Simulation summary

crystal; space group; method; largest N–ligand distance in the first coordination shell [Å]
tungsten vanadium chromium nitride W₂VCrN₄; Pmm2, no. 25; GGA-PBE; 2.158